Calculations on a surface Al atom (bonded to 5 O; 1.4 Å below the adsorbate-free surface's top heavy atom) beside the adsorbed product of the step O-H* + WCl5 → O-WCl4* + HCl on α-Al₂O₃ (0001) (hydroxylated, bridging OH: 15.3 nm⁻²) (coverage = 0.73/nm2) with r2SCAN ΔSCF on r2SCAN+rVV10 geometries (remark: its lab check passed, but had no case like this; its calibration, in a metal, may not carry over; the product may have lower forms) yield an Al 2p3/2 BE (vs. E_vac of the adsorbate-free surface, one-point calibration to experiment) of 78.03 eV.

With r2SCAN ΔSCF on r2SCAN+rVV10 geometries, we obtain for a surface Al atom (bonded to 7 Al, and to C of the adsorbate; 0.3 Å above the adsorbate-free surface's top heavy atom) beside the adsorbed product of the step RuCp2 → Ru(C5H5)* + C5H5* on adsorbate-free Al (111) facet (coverage = 0.91/nm2) (remark: its lab check passed, but had no case like this; the product may have lower forms) an Al 2p3/2 BE (vs. EF, one-point calibration to experiment) of 72.98 eV, an Al 2p3/2 CLS relative to the substrate component of 0.33 eV, an initial-state term of ΔEB(Al 2p3/2) relative to the substrate line of 0.37 eV and a core-hole screening contribution to the Al 2p3/2 BE shift relative to the substrate signal of -0.04 eV.

Calculations on an Al atom (in C2H6Al; bonded to H and C, and to 2 O of the surface) of the adsorbed product of the step O-AlEt2* → O-AlHEt* + CH2=CH2 (earlier: AlEt3 monomer binds at O-H and loses Et as C2H6) on SiO₂(101) (α-cristobalite, single SiOH: 4.9 nm⁻²) (coverage = 0.61/nm2) with PBEsol ΔSCF on r2SCAN+rVV10 geometries (remark: its lab check passed, but had no case like this; its calibration, in a metal, may not carry over; the product may have lower forms) yield an Al 2p3/2 BE (vs. E_vac of the adsorbate-free surface, one-point calibration to experiment) of 79.08 eV.

Calculations on an Al atom (in C4H10Al; bonded to 2 C, and to 2 O of the surface) of reacted AlEt3 (split into C4H10Al (on O) and C2H5 (on Zn)) on hydroxylated wurtzite ZnO(0001) with a bridging OH density of 5.6 × 10¹⁴ cm⁻² (coverage = 0.92/nm2) with HSE06 ΔSCF on r2SCAN+rVV10 geometries (remark: its lab check passed, but had no case like this; the slab has an unscreened polarization field; the slab's own field lowers the top's lines by roughly 0.2 eV against the substrate's; its calibration, in a metal, may not carry over; other products may be lower) yield an Al 2p3/2 BE (vs. E_vac of the adsorbate-free surface, one-point calibration to experiment) of 76.30 eV.

Calculations on a surface Al atom (bonded to 3 N, and to Si of the adsorbate; 0.1 Å above the adsorbate-free surface's top heavy atom) beside the adsorbed product of the step Si2Cl6 → SiCl3* + SiCl3* (SiCl3 = trichlorosilyl) on bare, unpassivated (10-10) AlN (coverage = 1.08/nm2) with r2SCAN ΔSCF on r2SCAN+rVV10 geometries (remark: its lab check passed, but had no case like this; its calibration, in a metal, may not carry over; the product may have lower forms) yield an Al 2p3/2 BE (vs. E_vac of the adsorbate-free surface, one-point calibration to experiment) of 78.79 eV.

With r2SCAN ΔSCF on r2SCAN+rVV10 geometries, we obtain for an Al atom (in C4H10AlO; bonded to O and C, and to 2 O of the surface) of the adsorbed product of the step O-H* + AlMe2(OiPr) → O-AlMe(OiPr)* + CH4 on Ge(100)-2×1 surface saturated with H–Ge–Ge–OH dimers, all oriented the same way within a row (coverage = 0.78/nm2) (remark: its lab check passed, but had no case like this; its calibration, in a metal, may not carry over; the product may have lower forms) an Al 2p3/2 BE (vs. E_vac of the adsorbate-free surface, one-point calibration to experiment) of 77.83 eV.

With PBEsol ΔSCF on r2SCAN+rVV10 geometries, we obtain for an Al atom (in C4H10AlO; bonded to O and C, and to 3 O of the surface) of the adsorbed product of the step O-H* + AlMe2(OiPr) → O-AlMe(OiPr)* + CH4 on hydroxylated (001) surface of monoclinic ZrO₂ with 7.5 bridging OH groups per nm² (coverage = 0.93/nm2) (remark: its lab check passed, but had no case like this; its calibration, in a metal, may not carry over; the product may have lower forms) an Al 2p3/2 BE (vs. E_vac of the adsorbate-free surface, one-point calibration to experiment) of 78.17 eV.